Simulation summary

C14H9ClF2O2S (P-1) by r2SCAN + SOC → valence-band spin splitting Δv 0.00 meV, valence-band linear Rashba/Dresselhaus spin-splitting coefficient 0.00 eV Å, energy separation of the spin-split conduction bands 0.00 meV, SOC-induced spin-splitting parameter α (conduction band) 0.00 eV Å
Li6CaI8 (Fm-3m) by r2SCAN + SOC → valence-band spin splitting Δv 0.00 meV, valence-band linear Rashba/Dresselhaus spin-splitting coefficient 0.00 eV Å, energy separation of the spin-split conduction bands 0.00 meV, SOC-induced spin-splitting parameter α (conduction band) 0.00 eV Å
Ba3Ga2(HPO3)6 (R-3, no. 148) by r2SCAN + SOC → valence-band spin splitting Δv 0.00 meV, valence-band linear Rashba/Dresselhaus spin-splitting coefficient 0.00 eV Å, energy separation of the spin-split conduction bands 0.00 meV, SOC-induced spin-splitting parameter α (conduction band) 0.00 eV Å
NbBrCl3 (C2/m, no. 12) by r2SCAN + SOC → valence-band spin splitting Δv 0.00 meV, valence-band linear Rashba/Dresselhaus spin-splitting coefficient 0.00 eV Å, energy separation of the spin-split conduction bands 0.00 meV, SOC-induced spin-splitting parameter α (conduction band) 0.00 eV Å
lithium barium scandium telluride (LiBaScTe3) (Cmcm, no. 63) by r2SCAN + SOC → valence-band spin splitting Δv 0.00 meV, valence-band linear Rashba/Dresselhaus spin-splitting coefficient 0.00 eV Å, energy separation of the spin-split conduction bands 0.00 meV, SOC-induced spin-splitting parameter α (conduction band) 0.00 eV Å
SrAs2O6 (C2/c, no. 15) by r2SCAN + SOC → valence-band spin splitting Δv 0.00 meV, valence-band linear Rashba/Dresselhaus spin-splitting coefficient 0.00 eV Å, energy separation of the spin-split conduction bands 0.00 meV, SOC-induced spin-splitting parameter α (conduction band) 0.00 eV Å
cesium yttrium selenide (CsYSe4) (P4/nbm, no. 125) by r2SCAN + SOC → valence-band spin splitting Δv 0.00 meV, valence-band linear Rashba/Dresselhaus spin-splitting coefficient 0.00 eV Å, energy separation of the spin-split conduction bands 0.00 meV, SOC-induced spin-splitting parameter α (conduction band) 0.00 eV Å
radium aluminum oxide (Ra2Al2O5) (Ima2, no. 46) by r2SCAN + SOC → valence-band spin splitting Δv 55 meV, energy separation of the spin-split conduction bands 0.00 meV